{"compound": "amorphous SiO2 with 4.1 OH per nm²", "system": "reaction [C2F3O2]* + Mo(CO)6 → [C2F3O2]Mo(CO)5* + CO at a full inhibitor layer of CF3COOH (bound by CF3COOH + OH* → C2O2F3* + H2O; 3.4 per nm²), less one molecule per cell,, 1.45 nm² cell", "method": "r2SCAN+rVV10", "remark": "an unconfirmed saddle; one patch of a glass that a learned potential made; the slab has a lower form", "Bader charge of the reacting O atom at the transition state [e]": -1.21, "Bader charge of the reacting Mo atom at the transition state [e]": 1.45, "Bader charge of the reacting C atom at the transition state [e]": 1.15}
{"compound": "amorphous HfO2 with 6.7 OH per nm²", "system": "reaction [C5H7O2]* + Hf(MeCp)2Me(OMe) → Me* + [C5H7O2]Hf(MeCp)2(OMe)* (Hf(MeCp)2Me(OMe) = methoxo(methyl)bis(methylcyclopentadienyl)hafnium) at a full inhibitor layer of acetylacetone (enol) (bound by Hacac + OH* → C5H7O2* + H2O; 3.3 per nm²), 1.19 nm² cell", "method": "r2SCAN+rVV10", "remark": "an unconfirmed saddle; one patch of a glass that a learned potential made", "Bader charge of the reacting O atom at the transition state [e]": -1.28, "Bader charge of the reacting C atom at the transition state [e]": -0.56}
{"compound": "a-Al2O3 (7.2 OH/nm²)", "system": "reaction Mo(CO)6 → Mo(CO)5* + CO at a full inhibitor layer of pyridine (bound by pyridine → pyridine*; 0.9 per nm²), lateral cell area: 1.11 nm²", "method": "r2SCAN+rVV10", "remark": "one patch of a glass that a learned potential made; the slab has a lower form", "Bader charge of the reacting O atom at the transition state [e]": -1.41, "Bader charge of the reacting Mo atom at the transition state [e]": 1.49, "Bader charge of the reacting C atom at the transition state [e]": 1.10}
{"compound": "model native oxide of Mo: a-MoO3, 4.1 OH nm⁻²", "system": "reaction OH* + H2 → H* + H2O, lateral cell area: 1.46 nm²", "method": "r2SCAN+rVV10", "remark": "one patch of a glass that a learned potential made", "Bader charge of the reacting O atom at the transition state [e]": -1.13}